Simulation summary

With RPBE//rev-vdW-DF2, we obtain for Ru(acac)2(CO)$_{2}$* → Ru(acac)(CO)$_{2}$* + acac* on Ru(0001) with 3.8 NH nm⁻² preadsorbed (1.59 nm² cell, acac: acetylacetonate) (remark: DFT didn't follow the whole path; the clean surface's value is doubtful) a change in apparent activation energy relative to the clean surface, both measured from the gas phase of 0.64 eV.